{"compound": "HfSi3C2Ge2", "space_group": "P3m1", "system": "on the lattice of PbSi3C2Ge2", "method": "GGA-PBEsol", "density of states within about 0.2 eV of the Fermi level [states/eV per atom]": 0.351}
{"compound": "PtTaTe4", "space_group": "P2/m, No. 10", "method": "r²SCAN", "density of states within about 0.2 eV of the Fermi level [states/eV per atom]": 0.565}
{"compound": "Mo3Ga", "space_group": "Pm-3n", "system": "on the lattice of Cr3Ga", "method": "r²SCAN", "density of states within about 0.2 eV of the Fermi level [states/eV per atom]": 0.264}
{"compound": "CrN2W", "space_group": "P-6m2, No. 187", "system": "(0001)-plane biaxial strain: -1%", "method": "GGA-PBEsol", "density of states within about 0.2 eV of the Fermi level [states/eV per atom]": 0.761, "mean Fermi velocity [10⁵ m/s]": 3.581, "spin polarisation near the Fermi level [%]": 8.25, "largest spin moment on one atom [μB]": 0.198, "energy relative to the unstrained cell [meV/atom]": 4.478}
{"compound": "omega-Ta", "method": "GGA-PBE", "density of states within about 0.2 eV of the Fermi level [states/eV per atom]": 1.069, "mean Fermi velocity [10⁵ m/s]": 4.585, "elastic constant C11 [GPa]": 286.4, "elastic constant C12 [GPa]": 174.3, "elastic constant C13 [GPa]": 82.24, "elastic constant C33 [GPa]": 427.2}
{"compound": "AgCoCu2", "space_group": "C2/m, No. 12", "system": "+3% (001) biaxial strain, out-of-plane dimension fixed", "method": "GGA-PBEsol", "density of states within about 0.2 eV of the Fermi level [states/eV per atom]": 0.985, "mean Fermi velocity [10⁵ m/s]": 2.670, "spin polarisation near the Fermi level [%]": -66.49, "largest spin moment on one atom [μB]": 1.669}
{"compound": "3C-Ag", "method": "PW91", "density of states within about 0.2 eV of the Fermi level [states/eV per atom]": 0.261, "mean Fermi velocity [10⁵ m/s]": 14.27}
{"compound": "TaNi2", "space_group": "I4/mmm", "system": "+0.75% biaxial strain in the (100) plane", "method": "PW91", "density of states within about 0.2 eV of the Fermi level [states/eV per atom]": 0.461, "mean Fermi velocity [10⁵ m/s]": 4.040}
{"compound": "Ge3Si5", "space_group": "Amm2, No. 38", "system": "cell parameters taken from Pb3Si5", "method": "GGA-PBEsol", "density of states within about 0.2 eV of the Fermi level [states/eV per atom]": 0.072}
{"compound": "Al4CoCu2Ir", "space_group": "Cmm2, No. 35", "system": "ε = +2.25% along [010], all other strain components zero", "method": "GGA-PBE", "density of states within about 0.2 eV of the Fermi level [states/eV per atom]": 0.092, "energy relative to the unstrained cell [meV/atom]": 5.999, "uniaxial stress, positive in tension [GPa]": 6.358}
{"compound": "Cd2CuMn", "space_group": "P4/mmm, No. 123", "system": "(001)-plane biaxial strain: +2.4%", "method": "GGA-PBE", "density of states within about 0.2 eV of the Fermi level [states/eV per atom]": 0.643, "spin polarisation near the Fermi level [%]": -53.78, "largest spin moment on one atom [μB]": 3.725, "mean in-plane stress, positive in tension [GPa]": 0.486}
{"compound": "Al2Ni3Sb2", "space_group": "Cm, No. 8", "system": "[001], [010] shear strain component = +2.4%", "method": "GGA-PBE", "density of states within about 0.2 eV of the Fermi level [states/eV per atom]": 0.419, "energy relative to the unstrained cell [meV/atom]": 1.945, "shear stress [GPa]": 1.573}
{"compound": "TiTaAg2", "space_group": "P2/m", "method": "r2SCAN+rVV10", "density of states within about 0.2 eV of the Fermi level [states/eV per atom]": 0.769, "mean Fermi velocity [10⁵ m/s]": 4.140}
{"compound": "purple plague (Al2Au)", "method": "RPBE", "density of states within about 0.2 eV of the Fermi level [states/eV per atom]": 0.309, "mean Fermi velocity [10⁵ m/s]": 10.90}
{"compound": "MoW6", "space_group": "Fmmm, No. 69", "system": "(010)-plane biaxial strain: +1%", "method": "GGA-PBEsol", "density of states within about 0.2 eV of the Fermi level [states/eV per atom]": 0.501, "energy relative to the unstrained cell [meV/atom]": 5.064, "mean in-plane stress, positive in tension [GPa]": 5.179}
{"compound": "Ag3Bi2In3", "space_group": "Pm, No. 6", "system": "at 1.5 GPa", "method": "GGA-PBEsol", "density of states within about 0.2 eV of the Fermi level [states/eV per atom]": 0.407}
{"compound": "As4Li4SiSn", "space_group": "Amm2, No. 38", "method": "GGA-PBEsol", "density of states within about 0.2 eV of the Fermi level [states/eV per atom]": 0.260}
{"compound": "VWN2", "space_group": "Pmm2", "system": "+0.8% biaxial strain in the (001) plane", "method": "WC", "density of states within about 0.2 eV of the Fermi level [states/eV per atom]": 0.471}
{"compound": "CNb4P3", "space_group": "Pmmm, No. 47", "system": "at 15 GPa", "method": "GGA-PBEsol", "density of states within about 0.2 eV of the Fermi level [states/eV per atom]": 0.522}
{"compound": "MoTaV", "space_group": "P3m1, No. 156", "method": "PW91", "density of states within about 0.2 eV of the Fermi level [states/eV per atom]": 1.079, "mean Fermi velocity [10⁵ m/s]": 3.876}
{"compound": "AlCo2Ni", "space_group": "Pmmm, No. 47", "system": "cell parameters taken from Co2PtAl", "method": "WC", "density of states within about 0.2 eV of the Fermi level [states/eV per atom]": 1.424, "mean Fermi velocity [10⁵ m/s]": 1.874, "spin polarisation near the Fermi level [%]": -72.86, "largest spin moment on one atom [μB]": 1.239}
{"compound": "ScTe", "space_group": "P63mc, No. 186", "method": "GGA-PBEsol", "density of states within about 0.2 eV of the Fermi level [states/eV per atom]": 1.675, "mean Fermi velocity [10⁵ m/s]": 1.584, "energy relative to the NiAs type structure [meV/atom]": 528.4}
{"compound": "NbS2Se2W", "system": "atomically thin sheet, ε_biax = +1.5% in plane", "method": "revPBE", "density of states within about 0.2 eV of the Fermi level [states/eV per atom]": 0.499, "energy relative to the unstrained cell [meV/atom]": 5.925, "mean in-plane stress, positive in tension [N/m]": 1.945}
{"compound": "Ru3Si3VZr2", "space_group": "Amm2, No. 38", "system": "(001)-plane biaxial strain: +2.4%", "method": "GGA-PBE", "density of states within about 0.2 eV of the Fermi level [states/eV per atom]": 0.681, "spin polarisation near the Fermi level [%]": 25.10, "largest spin moment on one atom [μB]": 0.998, "energy relative to the unstrained cell [meV/atom]": 17.70, "mean in-plane stress, positive in tension [GPa]": 7.370}